Simulation summary

baddeleyite-type titania, at 7.5 GPa | GGA-PBEsol | lattice constant a: 4.711 Å | lattice constant b: 4.845 Å | lattice constant c: 4.915 Å | density: 4.796 g/cm³ | mean distance to the nearest neighbour: 1.910 Å | shortest distance from Ti to another atom: 1.871 Å; vs experiment: TiO2 (akaogiite, P21/c) at ambient pressure: density = 4.72 g/cm³
barium silver zirconium telluride (BaAg2ZrTe4) (space group #35), at 1 GPa | GGA-PBE | lattice constant a: 8.738 Å | lattice constant b: 10.51 Å | lattice constant c: 5.935 Å | density: 5.819 g/cm³ | mean distance to the nearest neighbour: 2.840 Å | shortest distance from Te to its first shell of neighbours: 2.722 Å